| Crystal | Symmetry | System | Method | Bader charge of Ga (one atom 3.7 Å from the defect's centre, the higher in value of 2 sorts there) [e] | Bader charge of O (one atom 4.2 Å from the defect's centre) [e] |
|---|---|---|---|---|---|
| β-gallium oxide | No. 12 | C_O-Li_Ga, q = +2 e, on the O site with 3 Ga neighbours at 1.84 to 1.94 Å, the O site with 4 Ga neighbours at 1.87 to 2.07 Å and the Ga site with 6 O neighbours at 1.94 to 2.08 Å | r²SCAN | 1.97 | -1.30 |